{"formula": "I4/mmm Bi2O2Se(112) on P63/mmc WSe2(0001)", "xc": "r2SCAN+rVV10", "ideal work of separation [J/m2]": 0.375, "shortest nearest-neighbour distance across the interface [Å]": 3.36, "interfacial dipole energy [eV]": 0.0168}
{"formula": "I4/mmm Cs2HgO2(001) on P63/mmc MoTe2(0001)", "xc": "r2SCAN+rVV10", "ideal work of separation [J/m2]": 0.250, "shortest nearest-neighbour distance across the interface [Å]": 3.99, "interfacial dipole energy [eV]": -1.63}
{"formula": "spinel MgSc₂S₄ (100)/cubic LiBr (100) stack", "xc": "r2SCAN+rVV10", "ideal work of separation [J/m2]": 0.354, "shortest nearest-neighbour distance across the interface [Å]": 2.33, "interfacial dipole energy [eV]": 1.53}
{"formula": "perovskite KMgH₃ (110)/tetragonal CuGaSe₂ (110) stack", "xc": "r2SCAN+rVV10", "ideal work of separation [J/m2]": 1.02, "shortest nearest-neighbour distance across the interface [Å]": 1.60, "interfacial dipole energy [eV]": -1.77}
{"formula": "bcc Li (100)/cubic HfC (100) stack", "xc": "r2SCAN+rVV10", "ideal work of separation [J/m2]": 1.57, "shortest nearest-neighbour distance across the interface [Å]": 2.04, "contact potential difference Φ(Li) − Φ(HfC) [eV]": -1.12}
{"formula": "P6/mmm BaAg5(10-10) on I4/mmm Gd2BiO2(103)", "xc": "r2SCAN+rVV10", "ideal work of separation [J/m2]": 1.04, "shortest nearest-neighbour distance across the interface [Å]": 2.44, "contact potential difference Φ(BaAg₅) − Φ(Gd₂BiO₂) [eV]": 0.536}
{"formula": "F-43m CdS(110) on Ia-3 Mg3P2(110)", "xc": "r2SCAN+rVV10", "ideal work of separation [J/m2]": 1.48, "shortest nearest-neighbour distance across the interface [Å]": 2.42, "interfacial dipole energy [eV]": 0.507}
{"formula": "rhombohedral Ga₂O₃ (10-11)/rhombohedral Al₂O₃ (01-12) stack, coincidence cell 3", "xc": "r2SCAN+rVV10", "ideal work of separation [J/m2]": 2.04, "shortest nearest-neighbour distance across the interface [Å]": 1.82, "interfacial dipole energy [eV]": 0.603}
{"formula": "cubic ScPt (110)/B2 HoMg (110) stack", "xc": "r2SCAN+rVV10", "ideal work of separation [J/m2]": 2.34, "shortest nearest-neighbour distance across the interface [Å]": 2.86, "contact potential difference Φ(ScPt) − Φ(HoMg) [eV]": -0.0800}
{"formula": "Fm-3m Au(111) on P-3m1 CaMg2As2(10-11), fit 3", "xc": "r2SCAN+rVV10", "remark": "this method failed a lab check: work of separation", "ideal work of separation [J/m2]": 1.19}
{"formula": "Fm-3m Ag(111) on I4/mmm Ba2ZnN2(110), fit 4", "xc": "r2SCAN+rVV10", "remark": "this method failed a lab check: work of separation", "ideal work of separation [J/m2]": 0.933}
{"formula": "P-3m1 CaZn2As2(0001) on F-43m GaAs(111)B", "xc": "r2SCAN+rVV10", "ideal work of separation [J/m2]": 1.42, "shortest nearest-neighbour distance across the interface [Å]": 2.44, "interfacial dipole energy [eV]": 0.321}
{"formula": "tetragonal TaMoN (001)/cubic SrTiO₃ (100) stack", "xc": "r2SCAN+rVV10", "remark": "this method failed a lab check: work of separation", "ideal work of separation [J/m2]": 1.79}
{"formula": "orthorhombic NiGe (001)/cubic YH₂ (110) stack", "xc": "r2SCAN+rVV10", "ideal work of separation [J/m2]": 1.67, "shortest nearest-neighbour distance across the interface [Å]": 1.84, "contact potential difference Φ(NiGe) − Φ(YH₂) [eV]": 2.77}
{"formula": "L12 CuAu₃ (100)/rhombohedral InSe (0001) stack", "xc": "r2SCAN+rVV10", "remark": "this method failed a lab check: work of separation", "ideal work of separation [J/m2]": 0.702}
{"formula": "orthorhombic BaSiO₃ (001)/triclinic HfZrO₄ (110) [baddeleyite (110)] stack", "xc": "r2SCAN+rVV10", "ideal work of separation [J/m2]": 1.27, "shortest nearest-neighbour distance across the interface [Å]": 2.16, "interfacial dipole energy [eV]": -1.70}
{"formula": "Fddd TiGe2(111) on P4/mmm TiAlN2(001) [rock salt (100)]", "xc": "r2SCAN+rVV10", "ideal work of separation [J/m2]": 1.70, "shortest nearest-neighbour distance across the interface [Å]": 2.56, "contact potential difference Φ(TiGe₂) − Φ(TiAlN₂) [eV]": 2.79}
{"formula": "Pnma SnS(100) on P63/mmc SrIn2P2(0001), fit 2", "xc": "r2SCAN+rVV10", "ideal work of separation [J/m2]": 0.755, "shortest nearest-neighbour distance across the interface [Å]": 2.54, "interfacial dipole energy [eV]": -0.575}
{"formula": "orthorhombic Co₂Si (100)/cubic Nb₃Pt (100) stack", "xc": "r2SCAN+rVV10", "ideal work of separation [J/m2]": 5.37, "shortest nearest-neighbour distance across the interface [Å]": 2.33, "contact potential difference Φ(Co₂Si) − Φ(Nb₃Pt) [eV]": 0.195}
{"formula": "fcc Cu (111)/B2 TiRe (111) stack", "xc": "r2SCAN+rVV10", "ideal work of separation [J/m2]": 3.68, "shortest nearest-neighbour distance across the interface [Å]": 2.37, "contact potential difference Φ(Cu) − Φ(TiRe) [eV]": 0.507}
{"formula": "orthorhombic PbZrO₃ (001)/tetragonal CuGaSe₂ (101) stack", "xc": "r2SCAN+rVV10", "ideal work of separation [J/m2]": 0.966, "shortest nearest-neighbour distance across the interface [Å]": 1.88, "interfacial dipole energy [eV]": -1.72}
{"formula": "cubic YPd₃ (110)/cubic Co₂MnGa (110) stack", "xc": "r2SCAN+rVV10", "ideal work of separation [J/m2]": 3.72, "shortest nearest-neighbour distance across the interface [Å]": 2.53, "contact potential difference Φ(YPd₃) − Φ(Co₂MnGa) [eV]": -0.328}
{"formula": "hexagonal NdGa₂ (0001)/rhombohedral Bi₂Te₂S (0001) stack", "xc": "r2SCAN+rVV10", "remark": "this method failed a lab check: work of separation", "ideal work of separation [J/m2]": 1.92}
{"formula": "cubic CsBr (110)/tetragonal Ba₂CaWO₆ (112) stack", "xc": "r2SCAN+rVV10", "ideal work of separation [J/m2]": 0.693, "shortest nearest-neighbour distance across the interface [Å]": 3.11, "interfacial dipole energy [eV]": -0.891}